Computed values

| crystal | symmetry | case | method | remark | result |
|---|---|---|---|---|---|
| Al2PSb | P3m1 | at a pressure of 3 GPa | PET-MAD-S 1.6 (machine-learned potential) | without LO-TO splitting | highest phonon wavenumber at q = 0 (without LO–TO splitting) 429 cm⁻¹ |
| MnNiCo2 intermetallic | P4mm | - | optB88-vdW | - | net magnetization 0.91 Bohr magnetons per atom |
| Tl2ClBr | R-3m | - | WC | - | calculated lowest direct bandgap 2.041 eV |
| erniggliite (Tl2As2SnS6) | - | [0001] axis strained uniaxially by +1.5% | DFT-PBE | - | CBM effective mass 0.55 m_e |